Simulation summary

crystal	space group	case	method	result
SrRh3Ge2	P6/mmm	(10-11) surface	r²SCAN+rVV10	surface energy 1.78 J/m2
cubic Sc₃ZrO₆	Ia3̄	-	r²SCAN+rVV10	bulk modulus 190 GPa
La32PN31	Pm-3m	-	r²SCAN	volume 18.9 Å³/atom
monoclinic GeIrSe	P2₁/c	-	r²SCAN+rVV10	volume 17.9 Å³/atom
rhombohedral Mg₂IrCu₃	R3̄m	(213̄1) surface	GGA-PBEsol	surface energy 1.65 J/m2
Y3GaN	Pm-3m	-	GGA-PBEsol	bulk modulus 96 GPa
BiSbTe3	P2/m	interstitial Ni	the study of a defect in HSE06 (with r²SCAN+rVV10's lattice and size correction)	defect's donor level by HSE06, below the conduction-band bottom 0.20 eV; defect's deepest level by HSE06, from the nearer band edge 0.20 eV
double perovskite Ca₂NiWO₆	-	(010) surface	r²SCAN+U	adsorption energy of CO on a metal or metalloid ion -0.45 eV
Pt7B3	P63mc	-	r²SCAN	volume 13.0 Å³/atom
Y2ZrO5	Cmcm	-	r²SCAN	calculated band gap 4.80 eV
hexagonal Zr₅CuSn₃	P6₃/mcm	-	r²SCAN+rVV10	bulk modulus 121 GPa
Fe2Ni5Ga	P4/mmm	(113) surface	r²SCAN	surface energy 2.20 J/m2
VIr2	I41/amd	-	r²SCAN	spin polarisation of the current, negative for the minority spin 14 %; lowest plasma frequency of any direction 3.25 eV; highest plasma frequency of any direction 4.34 eV; resistivity times mean free path 12.7 10⁻¹⁶ Ω m²; resistivity times mean free path, along the best axis 11.2 10⁻¹⁶ Ω m²; resistivity times mean free path, along the worst axis 17.3 10⁻¹⁶ Ω m²
orthorhombic tricobalt boride	Pnma	(110) surface	r²SCAN	surface energy 2.54 J/m2
rhombohedral Fe₂Co₄GaSi	R3̄m	(112̄0) surface	r²SCAN	adsorption energy of OH by r2SCAN -0.79 eV; adsorption energy of Cl by r2SCAN -1.81 eV; adsorption energy of Cl less that of OH by r2SCAN -1.021 eV
orthorhombic LaMnGe₂	Cmcm	-	r²SCAN, with the LDA for the positron	positron lifetime in the perfect crystal 171.8 ps